Crystal & Symmetry & System & Method & Remark & Result \\
\hline
PrAgSn & P63mc & electrons & r2SCAN+SOC & The undoped crystal's own electrons and holes change the coefficient by 10 μV/K or more up to 10²¹ per cm³ at 300 K, up to 10²¹ at 600 K and up to 10²¹ at 900 K, and the second set's often at heavier doping and lower temperature too. Those values hang on the overlap, and on giving electrons and holes the same relaxation time. r2SCAN can close a real gap. In the DFT code and without spin-orbit coupling, HSE06 gives these bands no gap & Seebeck coefficient at 600 K (doping 1e+18 per cm³) -30 μV/K; Seebeck coefficient at 600 K (doping 1e+19 per cm³) -31 μV/K; Seebeck coefficient at 600 K (doping 1e+20 per cm³) -34 μV/K; Seebeck coefficient at 600 K (doping 1e+21 per cm³) -42 μV/K \\
tetragonal Zn2SnGeAs4 & I-4, tetragonal & mobile electrons & r2SCAN+SOC & The undoped crystal's own electrons and holes change the coefficient by 10 μV/K or more up to 10¹⁸ per cm³ at 900 K, and the second set's often at heavier doping and lower temperature too. Those values hang on the gap, and on giving electrons and holes the same relaxation time. r2SCAN usually makes a gap too narrow. HSE06 gives these bands a gap of 0.82 eV & Seebeck coefficient at 600 K (doping 1e+18 per cm³) -193 μV/K; Seebeck coefficient at 600 K (doping 1e+19 per cm³) -111 μV/K; Seebeck coefficient at 600 K (doping 1e+20 per cm³) -116 μV/K \\